rev-vdW-DF2 run on reaction Al(CH3CH(CH2)CH3)3* → Al(CH3CH(CH2)CH3)2* + CH3CH(CH2)CH3* on Al-terminated RuAl(100) precovered with 1.9 CH3CH(CH2)CH3 per nm², surface cell area 1.61 nm² finished: Al-C separation at the saddle point for the dissociating bond = 3.68 Å, rigid-slab imaginary frequency at the first-order saddle point, given as a positive number = 146 cm^-1, net QTAIM charge on the adsorbate in the transition state = -0.43 e, ΔE_ZPE‡ for the forward reaction = -0.04 eV
r2SCAN with half a core hole run on amorphous indium gallium zinc oxide with an atomic ratio of In:Ga:Zn = 1:4:1, random O atom, defect-free (remark: such values missed their lab check; a learned potential made the glass) finished: O K-edge absorption onset averaged over the 3 sites bonded to 3 Ga and 1 Zn (0.25 Mb threshold, 1 eV broadening, calibrated to the measured ZnO peak) = 532.82 eV, O K-edge absorption onset averaged over the 15 sites bonded to 1 In and 2 Ga (0.25 Mb threshold, 1 eV broadening, calibrated to the measured ZnO peak) = 532.29 eV, arithmetic mean of the oxygen K-edge onsets of the 3 sites with bonds to 1 indium, 2 gallium and 1 zinc atoms (defined at 0.25 Mb, 1 eV spectral broadening, energy axis calibrated with the measured ZnO peak) = 532.76 eV, arithmetic mean of the oxygen K-edge onsets of the 4 sites with bonds to 1 indium, 1 gallium and 1 zinc atoms (defined at 0.25 Mb, 1 eV spectral broadening, energy axis calibrated with the measured ZnO peak) = 531.91 eV, E_centroid (O K-edge XAS, 528–548 eV, 1 eV broadening, calibrated to expt. ZnO peak, avg. of 64 sites) = 539.12 eV, normalized first moment of the O K-edge XAS over 528–548 eV (1 eV broadening, energy axis aligned to the experimental ZnO peak, lowest of 64 sites) = 538.60 eV
r2SCAN+rVV10 run on hydroxylated m-HfO2(-111) with 2.3 terminal and 2.3 bridging OH groups per nm², band of the antisymmetric deformation of CH3 bonded to C (2 modes per cell) at the reacting site after the step O-H* + Ru(EtCp)(dmpd) → O-Ru(EtCp)* + Hdmpd (dmpd = 2,4-dimethylpentadienyl), cell area 1.3 nm² (remark: the product may have lower forms) finished: relative contribution of the named vibration to the band = 79 %
HSE06 on r2SCAN geometries run on cubic BN (F-43m) with Ge on 3.12% of the N sites (2.7×10²¹ cm⁻³), periodic array of neutral dopants, at the undoped r2SCAN lattice, site symmetry 3m, no spin-orbit coupling (remark: not checked against measurements; another form is close in energy, and other methods may prefer it) finished: change in energy on doping of the lowest minority-spin level arising from the splitting of the conduction band edge = -0.063 eV, spectral weight w of the lowest-lying sublevel of the minority-spin conduction-band edge = 30 %, energy of the second-lowest minority-spin CBM-derived level relative to the undoped CBM = 0.081 eV, minority-spin spectral weight of the second-lowest level of the split conduction band edge = 65 %